With SCAN, we obtain for Ca1 Fe1 Sc2 Se6 [R-3, rhombohedral] (remark: doubtful: it includes the strain energy of another functional's geometry) a formation energy from the elements of -1.35 eV/atom.